First-principles data

transition-state theory with Eckart tunneling on ωB97M-V//ωB97X-D3(BJ) gives the gas-phase silylation Rh(acac)3 + SiH4 → Rh(SiH3)(acac)2 + Hacac (Hacac: acetylacetone (enol), acac: acetylacetonate) (remark: not checked against measurements; part of the path wasn't followed, so the barrier may be higher) a log10 of the per-collision reaction probability at 100 °C in the high-pressure limit of -20.8, a log10 of the per-collision reaction probability at 200 °C in the high-pressure limit of -17.2, a log10 of the per-collision reaction probability at 300 °C in the high-pressure limit of -14.7 and a log10 of the per-collision reaction probability at 400 °C in the high-pressure limit of -13.0.

transition-state theory with Eckart tunneling on ωB97M-V//ωB97X-D3(BJ) predicts that the gas-phase ligand exchange TaCl5 + Al(N(CH3)2)3 → Ta(N(CH3)2)Cl4 + Al(N(CH3)2)2Cl (remark: not checked against measurements; in ωB97M-V at 300 °C it's limited by collisions, so only an upper bound; a lower saddle may exist; overstated, as the saddle lies below the reactants; the pair may be trapped as a complex) has a log10 of the per-collision reaction probability at 100 °C in the high-pressure limit of 0.0, a log10 of the per-collision reaction probability at 200 °C in the high-pressure limit of 0.0, a log10 of the per-collision reaction probability at 300 °C in the high-pressure limit of -0.2 and a log10 of the per-collision reaction probability at 400 °C in the high-pressure limit of -0.8.

transition-state theory on r2SCAN+rVV10 gives the reaction [C4H9S]* + Hf(NMe2)4 → NMe2* + [C4H9S]Hf(NMe2)3 (Hf(NMe2)4 = tetrakis(dimethylamido)hafnium) at a full inhibitor layer of butanethiol (bound by BuSH + OH* → C4H9S* + H2O; 3.0 per nm²) on hydroxylated monoclinic ZrO2(-111), with 4.5 bridging OH per nm² (1.33 nm² cell, gas at 10 Pa) (remark: not checked against measurements; no saddle was found; the products lie above the transition state; with estimated vibrations) a log10 of the reactive sticking coefficient at 250 °C of -7.1.

transition-state theory on optB88-vdW//r2SCAN+rVV10 predicts that the reaction RuO4 → RuO3* + O* at a full inhibitor layer of thiophene (bound by thiophene → C4H3S* + ½ H2; 3.9 per nm²), less one molecule per cell, on bare TiN(100) (1.78 nm² cell, gas at 10 Pa) (remark: not checked against measurements; an unconfirmed saddle; its electronic state is in doubt; other bonds change too; with estimated vibrations) has a log10 of the reactive sticking coefficient at 250 °C of 0.0.

transition-state theory on r2SCAN+rVV10 predicts that the reaction [C4H12NSi]* + Mo(C6H6)2 → [C4H12NSi]Mo(C6H6)* + C6H6 at a full inhibitor layer of bis(dimethylamino)dimethylsilane (bound by SiMe2(NMe2)2 + H* → SiC4H12N* + C2H7N; 2.1 per nm²) on a-SiO2 slab with 4.1 surface OH per nm² (in-plane cell area 1.45 nm², pressure of the gas 10 Pa) (remark: not checked against measurements; a structure isn't fully relaxed; from a constrained structure, not a true saddle; one patch of a glass that a learned potential made; the slab has a lower form; with estimated vibrations) has a log10 of the reactive sticking coefficient at 250 °C of -19.7.

transition-state theory with Eckart tunneling on ωB97M-V//ωB97X-D3(BJ) gives the gas-phase abstraction Ni(acac)2 + CH3 → Ni(CH3C(O)CHC(CH2)O)(acac) + CH4 (acac: acetylacetonate) (remark: not checked against measurements; a ground state's spin is unsure) a log10 of the per-collision reaction probability at 100 °C in the high-pressure limit of -9.2, a log10 of the per-collision reaction probability at 200 °C in the high-pressure limit of -8.3, a log10 of the per-collision reaction probability at 300 °C in the high-pressure limit of -7.7 and a log10 of the per-collision reaction probability at 400 °C in the high-pressure limit of -7.2.

transition-state theory with Eckart tunneling on ωB97M-V//ωB97X-D3(BJ) predicts that the silyl-transfer reaction SiH3N(CH3)2 + SiHCl3 → CH3N(CH3)SiH2SiCl3 + H2 in the gas phase (remark: not checked against measurements) has a log10 of the per-collision reaction probability at 100 °C in the high-pressure limit of -36.2, a log10 of the per-collision reaction probability at 200 °C in the high-pressure limit of -29.9, a log10 of the per-collision reaction probability at 300 °C in the high-pressure limit of -25.8 and a log10 of the per-collision reaction probability at 400 °C in the high-pressure limit of -22.8.

transition-state theory with Eckart tunneling on ωB97M-V//ωB97X-D3(BJ) predicts that the silyl-transfer reaction Ta(CH3)3Cl2 + SiH4 → Ta(SiH3)(CH3)3Cl + HCl in the gas phase (remark: not checked against measurements) has a log10 of the per-collision reaction probability at 100 °C in the high-pressure limit of -30.4, a log10 of the per-collision reaction probability at 200 °C in the high-pressure limit of -24.7, a log10 of the per-collision reaction probability at 300 °C in the high-pressure limit of -20.9 and a log10 of the per-collision reaction probability at 400 °C in the high-pressure limit of -18.2.

transition-state theory on rev-vdW-DF2//r2SCAN+rVV10 gives the reaction MoOCl4 → MoOCl3* + Cl* at a full inhibitor layer of ethanol (bound by EtOH → C2H5O* + ½ H2; 5.9 per nm²), less one molecule per cell, on clean Mo(110) (in-plane cell area 1.54 nm², pressure of the gas 10 Pa) (remark: not checked against measurements; an upper limit; the inhibitors move aside, over an unknown barrier; the reference layer relaxed to a lower form; with estimated vibrations) a log10 of the reactive sticking coefficient at 400 °C of 0.0.

transition-state theory with Eckart tunneling on ωB97M-V//ωB97X-D3(BJ) predicts that the gas-phase protolysis SiH2Cl2 + HI → SiHCl2I + H2 (remark: this method missed its lab check on rates) has a log10 of the per-collision reaction probability at 100 °C in the high-pressure limit of -26.3, a log10 of the per-collision reaction probability at 200 °C in the high-pressure limit of -21.4, a log10 of the per-collision reaction probability at 300 °C in the high-pressure limit of -18.3 and a log10 of the per-collision reaction probability at 400 °C in the high-pressure limit of -16.0.

transition-state theory with Eckart tunneling on ωB97M-V//ωB97X-D3(BJ) predicts that the gas-phase abstraction RuCl2(CO)3 + H → RuCl(CO)3 + HCl (remark: not checked against measurements; in ωB97M-V at 300 °C it's limited by collisions, so only an upper bound; overstated, as the saddle lies below the reactants) has a log10 of the per-collision reaction probability at 100 °C in the high-pressure limit of 0.0, a log10 of the per-collision reaction probability at 200 °C in the high-pressure limit of 0.0, a log10 of the per-collision reaction probability at 300 °C in the high-pressure limit of 0.0 and a log10 of the per-collision reaction probability at 400 °C in the high-pressure limit of 0.0.

transition-state theory on optB88-vdW//r2SCAN+rVV10 gives the reaction Mo(MeCp)(CO)2(NO) → O* + C8H7MoNO2* (Mo(MeCp)(CO)2(NO) = dicarbonyl(methylcyclopentadienyl)(nitrosyl)molybdenum) at a full inhibitor layer of aniline (bound by aniline → C6H6N* + ½ H2; 2.0 per nm²) on clean W(110) (in-plane cell area 1.48 nm², pressure of the gas 10 Pa) (remark: not checked against measurements; an upper limit; with estimated vibrations) a log10 of the reactive sticking coefficient at 250 °C of 0.0.

transition-state theory on HSE06-D3(BJ)//r2SCAN+rVV10 gives the reaction [C2H5O]* + Hf(NMe2)4 → NMe2* + [C2H5O]Hf(NMe2)3 (Hf(NMe2)4 = tetrakis(dimethylamido)hafnium) at a full inhibitor layer of ethanol (bound by EtOH + OH* → C2H5O* + H2O; 4.1 per nm²), less one molecule per cell, on a-TiO2 slab with 4.1 surface OH per nm² (in-plane cell area 1.46 nm², pressure of the gas 10 Pa) (remark: not checked against measurements; a higher saddle may lie on the way; no saddle was found; one patch of a glass that a learned potential made; the products lie above the transition state; with estimated vibrations) a log10 of the reactive sticking coefficient at 250 °C of -1.2.

transition-state theory with Eckart tunneling on ωB97M-V//ωB97X-D3(BJ) gives the gas-phase reaction SiCl3(CH2CH2CH3) + Si(CH3)(OSiH3)3 → SiCl2(CH3)(CH2CH2CH3) + SiCl(OSiH3)3 (second reactant: a molecular model of a methyl; surface modeled: a low-k organosilicate) (remark: not checked against measurements) a log10 of the per-collision reaction probability at 100 °C in the high-pressure limit of -45.6, a log10 of the per-collision reaction probability at 200 °C in the high-pressure limit of -37.6, a log10 of the per-collision reaction probability at 300 °C in the high-pressure limit of -32.4 and a log10 of the per-collision reaction probability at 400 °C in the high-pressure limit of -28.7.

transition-state theory with Eckart tunneling on ωB97M-V//ωB97X-D3(BJ) gives the gas-phase abstraction Cu(acac)2 + CH3 → Cu(CH3C(O)CHC(CH2)O)(acac) + CH4 (acac: acetylacetonate) (remark: not checked against measurements) a log10 of the per-collision reaction probability at 100 °C in the high-pressure limit of -8.4, a log10 of the per-collision reaction probability at 200 °C in the high-pressure limit of -7.5, a log10 of the per-collision reaction probability at 300 °C in the high-pressure limit of -6.8 and a log10 of the per-collision reaction probability at 400 °C in the high-pressure limit of -6.3.

transition-state theory on r2SCAN+rVV10 predicts that the reaction H2 → H* + H* on clean Rh(111) (in-plane cell area 0.99 nm², pressure of the gas 10 Pa) (remark: this method missed its lab check on barriers; no saddle was found; r2SCAN+rVV10's magnetism here may be an artefact) has a log10 of the reactive sticking coefficient at 250 °C of 0.0.